First-principles data

According to PBE, the (001) facet of FeGa₃ (iron trigallide) (P4₂/mnm, tetragonal) (16.4 Å slab) (remark: doubtful) has a surface formation energy of 1.75 J/m². According to HSE06, Si₂GeN₄ (P2₁/m, monoclinic) has a calculated VBM–CBM gap of 5.26 eV. According to MACE-MPA-0 (machine-learned potential), Mg₂PbO₄ (Fd3̄m, cubic) has a GH of 53.96 GPa, a modulus of elasticity (Hill average) of 141.5 GPa, an elastic stiffness coefficient c11 of 165.7 GPa, an elastic stiffness coefficient c12 of 104.2 GPa, an elastic stiffness coefficient c44 of 78.61 GPa and a Γ-point frequency of the computational cell's topmost phonon branch of 576.7 cm-1. At the PBEsol+D3(BJ) level, K₃NaIn₄Te₈ (P422, tetragonal) shows a hole effective mass mh* harmonically averaged over directions of 0.575 mₑ.